* a-InGaO (In:Ga = 2:1), O atom (bonded to 3 In and 1 Ga; 3.11 Å from the defect) at interstitial H (charge +1; as a hydroxyl; nearest metals In at 2.5 Å, In at 2.6 Å, In at 2.8 Å, Ga at 2.8 Å and In at 3.1 Å): DFT (r2SCAN) (remark: such values missed their lab check; a learned potential made the glass) oxygen-17 quadrupolar coupling C_Q 4.22 MHz, η (EFG) 0.84